Calculated properties

According to r²SCAN, Sc4NiPt3 in Pmmm has a mean Bader effective charge Q_B of Sc of 1.64 e, a mean Bader effective charge Q_B of Ni of -1.24 e and a mean Bader effective charge Q_B of Pt of -1.77 e.
According to r²SCAN, titanium gallium carbide (Ti6Ga2C) in P-62m, No. 189 has an atomic volume of 14.8 Å³ per atom.
At the r2SCAN+rVV10 level, Sr4SeBr6 in P42/nmc shows a mean Bader effective charge Q_B of Sr of 1.59 e, a mean Bader effective charge Q_B of Se of -1.47 e and a mean Bader effective charge Q_B of Br of -0.81 e.
At the r²SCAN level, the V-Pd-Au compound V2Pd5Au5 in P-1, No. 2 shows a magnitude of m_s(V) with SOC of 2.13 μB.
At the r²SCAN level, BaSrNF in R3m, No. 160 shows a K/μ of 2.62, a longitudinal wave velocity of 3.85 km s⁻¹, a shear wave velocity of 1.94 km s⁻¹, a mean sound velocity v_m of 2.17 km s⁻¹, a θ_D of 235 K and a minimum phonon thermal conductivity of 0.57 W m⁻¹ K⁻¹.
According to r²SCAN, calcium gold germanide (Ca6Au3Ge5) in Cm, No. 8 has a ρλ product along the least favorable axis of 185 ×10⁻¹⁶ Ω m².
At the r²SCAN level, barium gold tin antimonide (Ba2Au6SnSb) in C2/m, No. 12 shows an interband imaginary permittivity ε″ at 0.5 eV of 84, an interband imaginary permittivity ε″ at 0.75 eV of 44, an interband imaginary permittivity ε″ at 1 eV of 28, an interband imaginary permittivity ε″ at 1.25 eV of 25, an interband imaginary permittivity ε″ at 1.5 eV of 20 and an interband imaginary permittivity ε″ at 2 eV of 12.
According to r2SCAN shifted to the HSE06 gap, magnesium zinc fluoride (MgZn2F6) in P-31m, No. 162 has an E_onset (direct absorption, α = 1/μm) of 7.84 eV, a calculated onset energy in excess of the band gap E_g of 0.77 eV, an E_onset (direct absorption, α = 10/μm) of 8.71 eV, a direct absorption coefficient at 589 nm of 0.00 per μm and an ideal solar cell efficiency for a 0.5 μm thick absorber with direct absorption only of 0.0 %.